gaseous Ti(NMe2)(OH)3, name: (dimethylamido)trihydroxotitanium by ωB97X-D3(BJ) -> Ti-N distance 1.866 Å, Ti-O distance (center to ligand) 1.819 Å, smallest N-Ti-O angle 108 degrees, largest N-Ti-O angle 109 degrees, smallest O-Ti-O angle 109 degrees, largest O-Ti-O angle 114 degrees
low-cristobalite SiO2(101) surface with 4.9 F per 100 Å², etch step (*O)2SiF2 + CHF3(g) → (*O)SiF3 + *OCHF2 (CHF3 breaking the Si-O back bond; once the site has reacted with 1 HF), 1.63 nm² surface cell by r2SCAN+rVV10 (remark: not checked against measurements) -> adsorption energy before reaction (negative if bound) -0.29 eV, reaction energy (from the separated reactants to the product) 0.02 eV, reaction energy (from the separated reactants to the product, at the best site found) -0.26 eV
WOF3* → WF3* + O* on the Si-terminated tetragonal WSi2(112) surface by harmonic transition-state theory on RPBE//rev-vdW-DF2 (remark: a much lower path may exist) -> log10 of the forward rate constant in s⁻¹ (200 °C) -2.8, log10 of the forward rate constant in s⁻¹ (300 °C) -0.1, log10 of the forward rate constant in s⁻¹ (400 °C) 1.8
α-Ga2O3 (space group R-3c), Sb atom occupying a Ga lattice site, neutral charge state, defect density 1×10²⁰ cm⁻³ by HSE06 (partly with r2SCAN force constants) + T-matrix and Boltzmann transport (remark: the same calculation in r2SCAN missed its lab check) -> lattice thermal conductivity at 300 K (perpendicular to c) 12.3 W/(m K), lattice thermal conductivity at 300 K (along c) 13.1 W/(m K)
Al2Sc (space group Fd-3m), N interstitial defect by r2SCAN + defect scattering theory (remark: not checked against measurements) -> residual resistivity in the dilute limit 24.7 μΩ cm per at.%
regular As-As bond near the Al2O3/As-terminated In0.5Ga0.5As(001) interface, 1.2 Å into the In0.5Ga0.5As from interface 1, the upper As-terminated (001) face of In0.5Ga0.5As against Al2O3, total charge 0, reaction: among the atoms of As-As + H2, a step that breaks As-As and H-H and forms As-H and As-H by RPBE (remark: one path at one site in one model; a more direct path may be much lower; not checked against measurements) -> energy of the transition state relative to the neutral site alone and H2 in the gas 1.49 eV
non-crystalline In-Zn oxide of metal composition In:Zn = 5:1, In atom (bonded to 5 O; 2.74 Å from the defect) at an O vacancy (charge +2; the missing O was bonded to 3 In; nearest metals In at 2.0 Å, In at 2.3 Å, In at 2.7 Å, In at 3.2 Å and In at 3.3 Å) by DFT (r2SCAN) (remark: not checked against measurements; a learned potential made the glass; without the cell's charged background, about 0.2 eV higher per unit of positive charge; with the core hole its sign may differ) -> initial-state In 1s binding-energy shift (relative to its element's mean in the defect-free film) 0.09 eV, initial-state In 1s binding-energy shift (relative to the same atom without the defect) 0.18 eV
Cu_Al at the (112)[1-10] symmetric tilt grain boundary in θ-CuAl2, one antisite atom per 0.83 nm² by DFT (PBEsol) (remark: not checked against measurements; the fracture surfaces are metastable) -> Rice-Wang change in the work of separation per antisite atom (negative if embrittling) (antisite atom at its most stable site on either fracture surface) -0.11 eV
reactant complex (RC) of the oxidative addition CuCl(g) + HI(g) → CuHClI(g), S = 0 by PW6B95-D3(BJ)//ωB97X-D3(BJ) (remark: not checked against measurements) -> enthalpy at 298 K relative to the separated reactants -91.9 kJ/mol
gas-phase oxidative addition CoCp(CO) + CH3OH → CoH(CH3O)Cp(CO) by ωB97X-D3(BJ) -> reaction entropy at 298 K and 1 bar -182.1 J/(mol K), zero-point contribution to the reaction enthalpy 1.1 kJ/mol
ZrO2:Sb (Pca2₁, 18.8% cation-site substitution, 4.69% of O sites vacant for charge balance), zero stress, one Zr26Sb6O61 special quasirandom structure (SQS) by DFT (r2SCAN) (remark: not checked against measurements) -> mean optical permittivity 5.26
amorphous InGaZnO4, Ga atom (bonded to 4 O; 3.82 Å from the defect) at an O vacancy holding one H (charge +1; as H on metal; the missing O was bonded to 3 In and 1 Ga; nearest metals In at 2.1 Å, In at 2.2 Å, Ga at 2.3 Å, In at 2.3 Å and Ga at 3.3 Å) by LAK on r2SCAN geometries (remark: such values missed their lab check; a learned potential made the glass) -> quadrupole coupling C_Q of ⁷¹Ga 24.9 MHz
Cu (space group Fm-3m), pair of substitutional nickel (replacing copper) and interstitial oxygen atoms, 108-site supercell, pair separation 1.87 Å, 4 common host neighbors, O coordinated by 5 Cu by DFT (r2SCAN) -> shortest O-Cu distance 1.97 Å
perovskite CaZrO3, (110) film at +2% biaxial strain, space group Pnma, pseudocubic axes a ≤ b by DFT (PBEsol) (remark: the same calculation in r2SCAN+rVV10 missed its lab check; r2SCAN+rVV10 missed a lab check of how strain shifts anatase's soft mode) -> soft-mode frequency along a 166 cm-1, soft-mode frequency along b 166 cm-1, soft-mode frequency along c 75 cm-1, soft-mode share of the ionic permittivity along a 0.15, soft-mode share of the ionic permittivity along b 0.15, soft-mode share of the ionic permittivity along c 0.75
an extra Co atom in hydrogenated amorphous silicon nitride (SiN:H) with 20% H, mean over cells' lowest sites by HSE06 on r2SCAN geometries (remark: not checked against measurements; the glass is a bond-switching model; the guest binds to a flaw of the glass in some cells; this method may prefer other sites; charge or spin leaves the guest in some cells; an electronic state is unsure; inside a band) -> transition level above valence band (+3/+2) -0.13 eV
[SbF(OH)3]− in water, singlet, see-saw structure by ωB97M-V/SMD//B3LYP-D4 with 12 explicit outer waters -> total intrinsic atomic orbital charge on the outer waters -0.36 e
BN (space group F-43m), interstitial H, in its lowest form at each charge by DFT (r2SCAN) (remark: not checked against measurements) -> lowest principal value of the elastic dipole (positive if it expands the crystal) (charge 0) 4.3 eV, middle principal value of the elastic dipole (positive if it expands the crystal) (charge 0) 4.3 eV, highest principal value of the elastic dipole (positive if it expands the crystal) (charge 0) 29.5 eV
diamond cubic Si, Sb–Si defect pair (Sb_Si–Si_i), charge 0, spin 1/2, about Cs symmetry, nucleus: Sb with 2 Si at 2.45 to 2.47 Å, part of the defect and with the most spin by hybrid DFT (HSE06) -> quadrupole coupling eQVzz/h of ¹²¹Sb -326 MHz, field-gradient asymmetry η 0.67, net spin on the atom (in its Voronoi cell) 0.419 electrons, net s spin on the atom (in its PAW sphere) 0.004 electrons, net p spin on the atom (in its PAW sphere) 0.243 electrons, net f spin on the atom (in its PAW sphere) -0.001 electrons
O adlayer on the mixed N/Ti-terminated TiN(100) surface, surface cell area 1.07 nm² by rev-vdW-DF2 (remark: not checked against measurements; the surface itself rearranges; may be far too high, as forms that rebuild the surface were set aside) -> mean formation energy per adsorbate (11.2 per nm², against O2(g)) -1.95 eV
Hf0.5Zr0.5O2:Mg (Pca2₁, 3.12% cation-site substitution, 1.56% of O sites vacant for charge balance), in-plane lattice fixed to the polar phase's (111) plane at +2% biaxial strain, most stable orientation of this phase, one Zr16Hf15MgO63 special quasirandom structure by DFT (r2SCAN) (remark: not checked against measurements) -> energy relative to the polar Pca21 film 0.0 meV per formula unit
fluorinated (10-10) facet of wurtzite-phase ZnO carrying 11.9 F per square nanometre, reaction Zn(OCH3)* + F* + Si(CH3)3(OCH3)(g) → Zn(OCH3)2* + SiF(CH3)3(g) at a top Zn atom (originally bonded to 4 F and 1 O), 1.34 nm² surface cell by RPBE//r2SCAN+rVV10 (remark: not checked against measurements; the surface is metastable, as it has a lower form) -> reaction energy of the ligand's uptake 0.06 eV
InAl7N8 (space group Cm), Co on In's site, an ordered alloy by DD-RSH-CAM -> distance from the Co atom to its nearest neighbour, N (charge -1) 2.02 Å, displacement of the Co atom from the lattice site (charge -1) 0.01 Å
a-C:H (36 at.% H, C96H54), one CO molecule, lowest-energy interstitial site of one cell, centre 2.67 Å from the nearest pristine host atom, shortest contact with the host O···H 2.52 Å by PBE0-D3(BJ) on r2SCAN+rVV10 geometries (remark: not checked against measurements; the glass is a bond-switching model; for the intact gas, which may also react with the glass) -> solution energy (from the free gas, negative if bound) -0.33 eV
monoclinic HfO2 (space group P21/c), In–vacancy defect pair (In_Hf–V_O), charge +1, on the O site with 3 Hf at 2.04 to 2.14 Å, atom: Hf with 6 O at 2.02 to 2.15 Å, 2.3 Å from the defect by DFT (r2SCAN) -> Bader charge of Hf (ground state) 2.61 e, change in the Bader charge of Hf (from the perfect crystal) -0.04 e